Computed values

Task: estimate the ωB97M-V/SMD//B3LYP-D4 result for the second intermediate in the aqueous cleavage of the Si-N bond of Si(NH2)(OH)2-N(SiH3)2 (a cluster model of silicon nitride) by acid hydrolysis with H3O⁺ (3 further explicit waters, etchant at 1 mol/L, associative path; at this point: adduct).
Answer: Wiberg bond index of the Si–N bond to the leaving group 0.67, net atomic charge of the silicon centre from intrinsic atomic orbitals 1.82 e and IAO partial charge of the leaving nitrogen atom -1.35 e

Q: What does optB88-vdW//rev-vdW-DF2 give for the elementary step SiClN(C(CH₃)(NCH₃))(CH₃)* → SiN(C(CH₃)(NCH₃))(CH₃)* + Cl* on the nickel-terminated (100) surface of δ-Ni₂Si (lattice parameters b < a < c) (remark: the same calculation in rev-vdW-DF2 missed its lab check; the surface itself rearranges)?
A: The E_TS − E_IS, with the adsorbed reactant as initial state is 0.23 eV.